{"compound": "tetragonal TbMgNi2Sb2", "space_group": "P-4m2", "method": "r2SCAN meta-GGA", "formation energy [eV per atom]": -0.67}
{"compound": "LaHfN2", "space_group": "R-3m", "method": "r2SCAN meta-GGA", "formation energy [eV per atom]": -1.78}
{"compound": "orthorhombic KNb2S4", "space_group": "Pmm2", "method": "r2SCAN meta-GGA", "formation energy [eV per atom]": -1.45}
{"compound": "orthorhombic Ru2P", "space_group": "Pnma", "method": "r2SCAN meta-GGA", "formation energy [eV per atom]": -0.44}